Simulation summary

SiH2Cl2 adsorbed on Si-terminated PtSi(011) (axes b < a < c) precovered with 4.4 PF3 per nm² (A = 1.58 nm²) was studied in rev-vdW-DF2 (remark: this method missed its lab check on clean surfaces; the layer has a lower arrangement that the search missed; the search may have missed a lower arrangement of the layer), where its adsorption energy, with more negative values meaning stronger binding equals -0.25 eV and its change in adsorption energy relative to the clean surface (positive = weaker binding) equals 0.11 eV.
Within r2SCAN+rVV10, W(CO)6 adsorbed on hydroxylated β-Ga2O3(010), with 5.8 terminal OH and 5.8 bridging OH per nm² (coverage 0.73 per nm², intact) (remark: not checked against measurements) is found to have an Ead (negative values indicate attraction to the surface) of -0.78 eV.